compound & space group & case & functional & remark & result \\
\hline
low-density a-InGaZnO₄ model with ρ = 5.53 g·cm⁻³ & - & In atom (bonded to 5 O; 3.84 Å from the defect) at an O vacancy holding two H (charge 0; as two H on metals; the missing O was bonded to 2 In, 1 Ga and 1 Zn; nearest metals Ga at 1.7 Å, Zn at 2.1 Å, In at 2.5 Å, In at 2.8 Å and Ga at 2.9 Å) & DFT (r2SCAN) & such values missed their lab check, which had only other elements; a learned potential made the glass & QCC C_Q for In-115 326 MHz; η (EFG) 0.69 \\
substitutional V on the W site in freestanding monolayer 2H-WSe₂ & - & - & dielectric-dependent range-separated hybrid r2SCAN & - & favoured charge state q for E_F in the middle of the gap -1 e; highest stable charge state 1 e; lowest stable charge state -1 e \\
polar orthorhombic Hf₀.₅Zr₀.₅O₂ (space group Pca2₁) & - & (001) film at +1% biaxial strain, one quasi-random Hf16Zr16O64 cell, single domain, axis 1 the long one and 3 along the polarization as counted from fluorite & r2SCAN+rVV10 & not checked against measurements & d33,f (clamped film, out-of-plane) -4.89 pm/V \\
SiC & F-43m & Te on Si's site at the coherent twin boundary on (111), a rotation twin, charge 0 & PBEsol on r2SCAN geometries & not checked against measurements; the reference site may not be converged; the charge may not stay on the guest; a lower structure may be missing & E_seg at the site nearest the fault plane, negative for binding 0.544 eV; E_seg at the most stable site near the fault, negative for binding 0.387 eV \\
grain-boundary N in fcc Cu, S11 (113)[11̄0] symmetric tilt boundary & - & most stable interstitial site, one solute atom per 0.85 nm² & DFT (r2SCAN) & this method missed its lab check & solute binding energy relative to an interstitial site in bulk Cu, negative if bound -0.61 eV \\
elementary step SiHF₂* → SiHF* + F* on the Si-terminated (011) surface of IrSi (axes b < a < c) & - & - & harmonic transition-state theory on r2SCAN+rVV10//rev-vdW-DF2 & the same calculation in rev-vdW-DF2 missed its lab check on barriers; the saddle has no imaginary mode on a rigid slab; the barrier may be far too high, as the path may not begin at the reactant's lowest pose & log10 k_f(200 °C) in s⁻¹ 8.2; log10 k_f(300 °C) in s⁻¹ 9.0; log10 k_f(400 °C) in s⁻¹ 9.5; log10 of the site-normalized backward rate constant in s⁻¹ at unit coverages, 300 °C 6.7 \\
wurtzite AlN with Be on 16.7% of the cation sites and Si on 16.7% of the cation sites & - & stress-free, one quasi-random Al32Be8Si8N48 cell & hybrid DFT (HSE06) & not checked against measurements & lattice constant a 3.039 Å; c-axis lattice constant 4.865 Å \\
CH₃CH₂CHC* → CH₃CHCHC* + H* on Si-terminated TiSi(210) (b < c < a) & - & - & rev-vdW-DF2 & - & C–H distance in the transition state, breaking bond 1.62 Å; rigid-slab imaginary frequency at the first-order saddle point, given as a positive number 650 cm-1; net Bader charge of the adsorbate at the transition state -1.68 e; change in forward activation energy on including zero-point energy -0.13 eV \\
wurtzite GaN with Sc on 41.7% of the cation sites & - & (0001) film at +3% biaxial strain, one quasi-random Ga28Sc20N48 cell & DFT (r2SCAN) & not checked against measurements & lattice constant a 3.437 Å; c-axis lattice constant 4.986 Å \\
reaction AlH3(N(CH3)3)* → AlH2(N(CH3)3)* + H* on Al-terminated θ-CuAl2(001) precovered with 15.7 Al per nm² & - & 1.46 nm² cell & r2SCAN+rVV10//rev-vdW-DF2 & the same calculation in rev-vdW-DF2 missed its lab check on clean surfaces' barriers & activation energy (E_a) relative to the adsorbed reactant state 0.13 eV; TS energy vs. gas-phase reactant -1.21 eV; change in transition-state energy from the clean surface, with both energies relative to the gas 0.15 eV \\
otherwise H-terminated Ge(110) & - & band of the Ge-Si stretch of SiH bonded to two Cl and Ge (one mode per cell) at the reacting site after the step SiH2Cl2(g) → SiHCl2* + H* (at two bonded surface atoms (bare Ge and bare Ge)), 1.4 nm² cell & rev-vdW-DF2 & the product may have lower forms & mean length of the bonds involved in the stretch 2.418 Å \\
Si₀.₅Ge₀.₅(100)-(2×1) slab whose dimer atoms each carry one H & - & C atom (in C2H5Zn; bonded to 2 H, C and Zn) of reacted ZnEt2 (split into C2H5Zn (on Ge) and C2H5 (on Si)), coverage 0.82 per nm² & r2SCAN ΔSCF on r2SCAN+rVV10 geometries & its lab check passed, but had no case like this; one random arrangement of the alloy; other products may be lower; a charge-transfer final state, so the main line may lie higher & C 1s XPS peak position on a binding-energy scale zeroed at the adsorbate-free surface's vacuum level and calibrated with one measured line 288.59 eV \\